Q: What does r2SCAN on HSE06 geometries give for N on O's site next to N on O's site in wurtzite ZnO (space group P63mc) (charge -1, spin 1/2, about Cs symmetry, nucleus: Zn with 1 N at 1.93 Å and 3 O at 2.00 to 2.01 Å, 1.93 Å from the atom with the most spin, mean of 2 alike) (remark: the isotropic part lacks core polarization)?
A: The isotropic ⁶⁷Zn hyperfine coupling a is -16.7 MHz and the axial ⁶⁷Zn hyperfine coupling b (A∥ = a + 2b) is -1.48 MHz.